First-principles data

1. N(CH3)3(ads) → CH3N(CH2)CH3(ads) + H(ads) on Al-terminated NiAl(100): rev-vdW-DF2 C-H distance in the transition state (breaking bond) 1.49 Å, magnitude of the transition state's imaginary frequency (rigid slab) 1383 cm-1, net Bader charge on the adsorbate in the transition state -0.83 e, zero-point correction to the forward barrier -0.21 eV